Computed values

Bi1 In1 Sn2 (I-42d, no. 122); GGA-PBEsol; magnetic moment: 0.0 μB/atom
ordered ZnSnSb1.5As0.5 (C2, no. 5); r2SCAN+rVV10; volume: 29 Å³/atom
Cu6 S8 Sn1 W1 (P-4m2, no. 115); HSE; computed band gap: 0.7 eV
(0001) Pd3 Te4 surface (R-3m, no. 166); RPBE; adsorption energy of CO by RPBE: -0.01 eV; adsorption energy of COOH by RPBE: 0.51 eV; adsorption energy of CO less that of COOH by RPBE: -0.52 eV